Computed values

r2SCAN gives Li2CeS3 (space group #15) an electron effective mass along c of 42 m_0.

r2SCAN predicts that gamma-Na2MoO4 has an electron effective mass me* along the b direction of 1.8 m_0, a me* along a of 2.2 m_0 and an electron effective mass along c of 4.5 m_0.

r2SCAN+rVV10 predicts that Np2O3Cl4 (space group P-1) has an effective mass mn* for electrons 19° away from the a axis of 2.9 m_0 and an electron effective mass along an axis tilted 6 degrees from [110] of 3.7 m_0.

r2SCAN predicts that KTP-type KSnO(AsO4) has an electron effective mass along c of 0.38 m_0, an electron effective mass me* along the b direction of 0.42 m_0 and a me* along a of 0.43 m_0.

r2SCAN gives Al5As3S3 (space group #25) a me* along a of 0.22 m_0, an electron effective mass along c of 0.60 m_0 and an electron effective mass me* along the b direction of 0.66 m_0.

r2SCAN gives CuZnP2O7 (space group P-1) an electron effective mass m* along a direction tilted 11° from the reciprocal axis b* of 12 m_0 and an effective mass mn* for electrons 13° away from the a axis of 48 m_0.

r2SCAN+U+rVV10 gives RbNiBr3 (space group #194) a me* in the ab plane of 4.5 m_0 and an electron effective mass along c of 21 m_0.

r2SCAN+rVV10 gives RbTlCaBr6 (space group #163) a me* in the ab plane of 1.1 m_0 and an electron effective mass along c of 2.3 m_0.

r2SCAN+rVV10 predicts that C12H12Cl2N2O3 (space group #2) has an electron effective mass along an axis tilted 10 degrees from [11−1] of 16 m_0.

r2SCAN+U gives CrSnAsO6 (space group P42nm) a me* in the ab plane of 0.38 m_0 and an electron effective mass along c of 0.37 m_0.

r2SCAN+U gives CuNiFe4O8 (space group #12) an effective mass mn* for electrons 11° away from the a axis of 1.8 m_0, an electron effective mass me* along the b direction of 5.4 m_0 and an effective electron mass at 11° to the ab-plane normal of 12 m_0.

r2SCAN+rVV10 gives Tl3Ce2PuS6 (space group #12) a me* along a of 12 m_0, an electron effective mass me* along the b direction of 17 m_0 and a me* (⊥ ab) of 34 m_0.

r2SCAN gives Cs2Zr(IO3)6 (space group R-3) a me* in the ab plane of 3.1 m_0 and an electron effective mass along c of 2.8 m_0.

r2SCAN+rVV10 gives Cs8As2Te (space group Immm) an electron effective mass me* along the b direction of 0.33 m_0, a me* along a of 0.40 m_0 and an electron effective mass along c of 0.43 m_0.

r2SCAN+rVV10 predicts that CuAu-ordered In0.5Al0.5As has a me* in the ab plane of 0.084 m_0 and an electron effective mass along c of 0.16 m_0.

r2SCAN predicts that Cs3(HPO4)(H2PO4) (space group #8) has an electron effective mass along an axis tilted 15 degrees from [10−1] of 0.43 m_0, an electron effective mass me* along the b direction of 0.47 m_0 and an electron effective mass along an axis tilted 6 degrees from [101] of 0.49 m_0.